At the TPSS level, monoclinic Ta₂NbVO₁₀ (#6) (under biaxial strain of -2.4% in the (001) plane) shows a theoretical Eg (direct) of 1.694 eV.